Computed values

compound & symmetry & system & method & remark & result \\
\hline
HgCd5S4Te2 & R3 & - & HISS & - & lowest zone-centre optic mode frequency (negative when imaginary) 34.80 cm⁻¹ \\
Mg2CdZnO4 & No. 47 & - & vdW-DF-cx & without LO-TO splitting & highest Γ-point phonon frequency 551 cm⁻¹ \\
K2AgIrCl6 & No. 164 & - & SCAN & doubtful: it includes the strain energy of another functional's geometry & formation enthalpy -1.28 eV per atom \\
ZrNi2B2 & No. 139 & - & PBEsol & - & elastic stiffness constant C33 436.9 GPa; elastic stiffness constant C44 179.2 GPa; orientationally averaged unscreened plasma frequency 4.847 eV; unscreened plasma energy in the basal plane 3.909 eV; ħω_p,c 6.319 eV; ρ × λ (directional average) 9.487 10⁻¹⁶ Ω m² \\
WMoPtAl9 & No. 149 & - & HSE06 & - & density of states within about 0.4 eV of the Fermi energy 0.291 states/eV per atom \\
CaO2 & No. 63 & - & PET-MAD-S 1.6 (machine-learned potential) & - & V/N 14.0 Å³ per atom \\
Cu2MgSiSeSTe2 & No. 8 & - & MACE-MPA-0 (machine-learned potential) & - & compression modulus 51 GPa \\
Rb3WO3F3 & No. 146 & - & mBEEF & - & formation enthalpy -2.75 eV per atom \\
AlAsO4 & No. 216 & - & BLYP & - & calculated band gap Eg 3.53 eV \\
AgIn2BiI6 & R3 & - & optB86b-vdW & - & calculated band gap Eg 1.37 eV \\
Zn3ScS4 & No. 65 & - & PBEsol & - & V/N 16.6 Å³ per atom \\
Co3Si & No. 221 & +1.5% biaxial strain in the (111) plane & LDA (VWN) & - & magnetic moment per atom 0.38 Bohr magnetons per atom \\